First-principles data

the product complex of the gas-phase protolysis RuHF4 + H2 → RuH2F3 + HF, quartet / ωB97X-V / overall charge on the first reactant's atoms by Hirshfeld (stockholder) partitioning -0.21 e / N_α − N_β on the first reactant fragment 2.76
intermediate of the gas-phase abstraction RhCl3 + GeH3 → RhCl2 + GeH3Cl, 2S+1 = 2, both reacting bonds (old and new) present / ωB97X-D3(BJ) / overall charge on the first reactant's atoms by Hirshfeld (stockholder) partitioning -0.26 e / N_α − N_β on the first reactant fragment 1.00
an intermediate of the gas-phase ligand exchange MoO2(acac)2 + SiH3N(CH3)2 → MoO2(N(CH3)2)(acac) + SiH3OC(CH3)(CHC(CH3)(O)), singlet, with both the old and the new bonds; acac: acetylacetonate / ωB97X-V / overall charge on the first reactant's atoms by Hirshfeld (stockholder) partitioning 0.11 e
gas-phase intermediate on the protolysis route from PtHF₅ + H₂ to PtH₂F₄ + HF, triplet, whose only reacting bonds are the old Pt-F and the new H-F / ωB97X-D3(BJ) / overall charge on the first reactant's atoms by Hirshfeld (stockholder) partitioning -0.25 e / N_α − N_β on the first reactant fragment 1.00
reactant complex of the gas-phase reaction Ru(acac)2(CO) + cyclo[NHSiH2NHSiH2] → RuH(cyclo[NSiH2NHSiH2])(acac)2(CO), singlet; second reactant: a molecular model of a silazane ring of two Si; surface modeled: silicon nitride; acac: acetylacetonate / ωB97X-D3(BJ) / overall charge on the first reactant's atoms by Hirshfeld (stockholder) partitioning -0.13 e